Computed values

In3Ga4AlN8 (R3m), neutral In vacancy (site 3 of 3), 48-atom cell, from the pure elements
functional: PET-OMat-S (machine-learned potential)
E$_{f}$: 5.58 eV

triclinic AgIn$_{2}$Te$_{3}$I (#1), neutral tellurium-on-iodine antisite defect (TeI), 28-atom cell, from the pure elements
functional: DFT-PBEsol
E$_{f}$: 1.39 eV

tetragonal La$_{5}$In$_{2}$As (#140), neutral lanthanum vacancy (VLa) (14-fold site), 32-atom cell, from the pure elements
functional: vdW-DF2
remark: doubtful: it includes the strain energy of another functional's geometry
E$_{f}$: 0.78 eV

tetragonal Zr$_{4}$ZnGa (#124), neutral zirconium vacancy (VZr), 24-atom cell, from the pure elements
functional: DFT-PBEsol
E$_{f}$: 3.27 eV

In3Ga4AlSb8 (Cm), neutral Ga vacancy (site 1 of 4), 48-atom cell, from the pure elements
functional: DFT-HSE06
remark: doubtful: it includes the strain energy of another functional's geometry
E$_{f}$: 3.04 eV

monoclinic Ga$_{7}$AlP$_{8}$ (#8), neutral lithium interstitial (Li$_\text{i}$), 32-atom cell, from the pure elements
functional: DFT-HSE06
remark: doubtful: it includes the strain energy of another functional's geometry
E$_{f}$: 0.69 eV

trigonal BaFeTeO$_{6}$ (#149), neutral oxygen vacancy (VO), 27-atom cell, from the pure elements
functional: DFT-PBEsol
remark: doubtful
E$_{f}$: 3.45 eV

monoclinic Zr$_{6}$C$_{5}$O (#12), neutral zirconium vacancy (VZr) (site 1 of 2), 36-atom cell, from the pure elements
functional: DFT-PBEsol
E$_{f}$: 7.39 eV

Ir2PtNiAl4 (P4mm), neutral Ni-on-Ir antisite (8-fold site), 32-atom cell, from the pure elements
functional: DFT-r2SCAN
E$_{f}$: 0.86 eV

rhombohedral Al$_{2}$PAs (#166), neutral arsenic vacancy (VAs), 32-atom cell, from the pure elements
functional: DFT-PBEsol
E$_{f}$: 1.13 eV

tetragonal MgY$_{2}$Sn$_{9}$ (#123), neutral hydrogen interstitial (H$_\text{i}$), 24-atom cell, from the pure elements
functional: DFT-r2SCAN
E$_{f}$: 0.71 eV

YSc2In3N6 (Cm), neutral Sc vacancy (site 1 of 2), 24-atom cell, from the pure elements
functional: TPSS
remark: doubtful: it includes the strain energy of another functional's geometry
E$_{f}$: 9.07 eV

LuH$_{2}$Br, neutral hydrogen vacancy (VH) (10-fold site) in a sheet, 32-atom cell, from the pure elements
functional: DFT-HSE06
remark: doubtful: it includes the strain energy of another functional's geometry
E$_{f}$: 1.20 eV

tetragonal Zr$_{3}$TiO$_{8}$ (#121), neutral titanium-on-zirconium antisite defect (TiZr) (8-fold site), 24-atom cell, from the pure elements
functional: DFT (LDA)
remark: doubtful: it includes the strain energy of another functional's geometry
E$_{f}$: 2.84 eV

orthorhombic ZrCuGaS$_{3}$ (#63), neutral sulfur-on-copper antisite defect (SCu), 36-atom cell, from the pure elements
functional: DFT-PBEsol
E$_{f}$: 1.68 eV

Y3N2 (R-3m), neutral Y vacancy (3-fold site), 35-atom cell, N-rich
functional: DFT-r2SCAN
E$_{f}$: -0.06 eV